r2SCAN run on InGaZnO4 (space group P2/m), N on O's site next to Zn on Ga's site, with its cations ordered, on the O site with 2 Ga + 2 Zn neighbours at a mean 2.03 Å, net spin 1 μB at charge -1 and 0 μB at charge -2 (remark: the pair isn't bound at some charges) finished: generalized coordinate change ΔQ, charge states -1/-2 = 4.39 amu^½ Å, maximum atomic displacement between charge states -1 and -2 = 0.35 Å
r2SCAN run on α-Al2O3 (space group R-3c), As on Al's site, net spin 1 μB at charge +1 and 0 μB at charge 0 (remark: one charge is never the lowest (negative U)) finished: generalized coordinate change ΔQ, charge states +1/0 = 1.46 amu^½ Å, maximum atomic displacement between charge states +1 and 0 = 0.13 Å
DD-r2SCAN run on HfZrO4 (space group Pc), Si on Hf's site, net spin 1 μB at charge +1 and 0 μB at charge 0 (remark: it has rearranged away from the named sites) finished: generalized coordinate change ΔQ, charge states +1/0 = 3.54 amu^½ Å, maximum atomic displacement between charge states +1 and 0 = 0.34 Å
DD-r2SCAN run on C-type Sc2O3, Al_{Sc} center, 6-fold O-coordinated Sc site, mean distance 2.12 Å, total magnetic moment 0 μB for q = 0 and 1 μB for q = -1 finished: generalized coordinate change ΔQ, charge states 0/-1 = 2.10 amu^½ Å, maximum atomic displacement between charge states 0 and -1 = 0.15 Å